Calculated properties

When an ordered monolayer of the amine C4H11N (R-NH2 → RNH2*, R = butyl) on bare tetragonal W2N(001), of the β-Mo2N type (5.46 molecules per nm², 1 per cell) is calculated with rev-vdW-DF2 (remark: not checked against measurements; the uncoated surface has a lower, rebuilt form), the SAM formation energy per molecule vs the unfunctionalized surface and gas-phase precursor (negative if exothermic) is -1.55 eV and the area-normalized reaction energy with respect to the uncoated substrate and the vapor (negative values favorable) is -8.5 eV/nm².
We ran HSE06 ΔSCF on r2SCAN+rVV10 geometries on a C atom (in C4H10AlO; bonded to 3 H and Al) of the adsorbed product of the step O-H* + AlMe2(OiPr) → O-AlMe(OiPr)* + CH4 on hydroxylated β-Ga2O3(010), with 5.8 terminal OH and 5.8 bridging OH per nm² (coverage 0.73 per nm²) (remark: not checked against measurements; the product may have lower forms) and found that its C 1s XPS chemical shift vs. gas-phase DMAI (its C bonded to 3 H and Al) is -1.23 eV.
When an O atom (bonded to 3 In; 2.52 Å from the defect) at an O vacancy with one H 2.1 Å away (charge -1; as H on metal; the missing O was bonded to 3 In; the metals nearest to the vacant site are In at 1.6 Å, In at 1.8 Å, In at 2.1 Å, In at 3.6 Å and In at 3.8 Å) in amorphous In2O3 is calculated with LAK on r2SCAN geometries (remark: such values missed their lab check; a learned potential made the glass; it may ionize in a larger cell; metals trap two of the electrons, and in HSE06 such forms are almost never as stable as charge +1), the ¹⁷O NMR quadrupolar coupling parameter C_Q is 4.83 MHz.
When an O atom (bonded to 1 In, 1 Ga and 1 Zn; 3.93 Å from the defect) at interstitial H (charge +1; as a hydroxyl; nearest metals Ga at 2.4 Å, Ga at 2.6 Å, In at 2.8 Å, In at 3.1 Å and Zn at 3.3 Å) in a-InGaZnO4 at a low density of 5.24 g/cm³ is calculated with LAK on r2SCAN geometries (remark: such values missed their lab check; a learned potential made the glass; includes a lasting rearrangement of the glass), the ¹⁷O NMR quadrupolar coupling parameter C_Q is 5.28 MHz.
When an In atom (in C4H10In; bonded to 2 C, and to 2 O of the surface) of the adsorbed product of the step O-H* + InEt3 → O-InEt2* + C2H6 on hydroxyl-covered wurtzite-type ZnO(0001) bearing 5.6 bridge-bonded OH groups per square nanometer (coverage 0.92 per nm²) is calculated with PBEsol ΔSCF on r2SCAN+rVV10 geometries (remark: its lab check passed, but had no case like this; the slab has an unscreened polarization field; the slab's own field lowers the top's lines by roughly 0.2 eV against the substrate's; its calibration, in a metal, may not carry over; the product may have lower forms), the binding energy E_b of the indium 3d5/2 level with respect to the vacuum level of the surface without adsorbates (calibrated to one measured line) is 447.27 eV.
We ran B3LYP-D4/C-PCM on the second transition state in the aqueous cleavage of the Zr-N bond of ZrF3-NHZr(OH)3 (a cluster model of the oxidised surface of a nitride of Zr) by HF with H3O⁺ (3 further explicit waters, etchant at 1 mol/L, its parts already together, a path on which the metal first binds the new group; at this point: Zr-N breaks) and found that its Zr-N bond distance (bond to the leaving group) is 3.410 angstrom and its abs(ν_imag) is 74 cm^-1.
When an O atom (bonded to 3 In and 1 Ga at 1.87 to 2.31 Å) in amorphous In-Ga oxide (In:Ga = 1:1) (defect-free, quenched sample 8) is calculated with LAK on r2SCAN geometries (remark: such values missed their lab check; a learned potential made the glass), the ¹⁷O NMR quadrupolar coupling parameter C_Q is -3.17 MHz.
We ran r2SCAN with semicore states on an In atom (bonded to 6 O at 2.09 to 2.39 Å) in amorphous In-Ga-Zn oxide (In:Ga:Zn = 2:1:3) (defect-free, quenched sample 5) (remark: such values missed their lab check, which had only other elements; a learned potential made the glass) and found that its ¹¹⁵In C_Q is -194 MHz.